Compound & System & Method & Remark & Isotropic component of the ¹⁷⁷Hf hyperfine tensor [MHz] & Axial part (A∥ − A_iso)/2 of the ¹⁷⁷Hf hyperfine tensor [MHz] \\
\hline
m-hafnium oxide & Sc substituting for Hf (ScHf), charge 0, spin 1/2, about C1 symmetry, nucleus: Hf with 7 O at 2.04 to 2.23 Å, 2.23 Å from the atom with the most spin & r²SCAN on HSE06 geometries & a lower, rearranged state exists; the isotropic part lacks core polarization & -13.9 & -0.59 \\